DFT results

DD-PBE0 on HSE06 geometries predicts that a nearest-neighbor Sc_Al–Hf_Al pair in 2H-AlN (charge 0, spin 1/2, about C1 symmetry, nucleus: Al with 4 N at 1.84 to 1.91 Å, 3.14 Å from the atom with the most spin) has a quadrupole coupling eQVzz/h of ²⁷Al of 3.19 MHz and a net spin on the atom (in its Voronoi cell) of 0.005 electrons.
HSE06 hybrid DFT predicts that Ga on Al's site next to interstitial Cu in α-Al2O3 (R-3c) (charge +2, spin 1/2, about C1 symmetry, nucleus: Al with 6 O at 1.81 to 2.00 Å and 1 Cu at 2.24 Å, 2.24 Å from the atom with the most spin) has a quadrupole coupling eQVzz/h of ²⁷Al of -1.72 MHz, a field-gradient asymmetry η of 0.15, a net spin on the atom (in its Voronoi cell) of -0.003 electrons, a net s spin on the atom (in its PAW sphere) of -0.001 electrons, a net p spin on the atom (in its PAW sphere) of -0.001 electrons and a net d spin on the atom (in its PAW sphere) of -0.001 electrons.